First-principles data

We ran DFT-r2SCAN on trigonal Zr₂Ru₃Sn (space group #164) (remark: doubtful: the gap is so narrow that the bands may be inverted) and found that its electron effective mass is 0.26 m_0. When Ga3AlN3P (space group P3m1) is calculated with DFT-PBEsol, the cell volume per atom is 13 A^3/atom.